Crystal  Case  Method  Remark  RA product [fΩ m²]  Average reflection probability R [%]  Conductance per area from the Landauer formula [×10¹⁵ S/m²]
fcc-Cu(111)/bcc-W(110) (2 ML)/fcc-Cu(111) junction  listed from the bottom up, matched at 9:7:9 surface cells, strained by up to 1.7%, each crystal's close-packed rows turned from the last one's by 7° then 7°, the two leads aligned  LAK + Landauer transport  the same calculation in r2SCAN missed its lab check on sharp joins of pure metals; an idealized interface  0.846  48.5  0.5735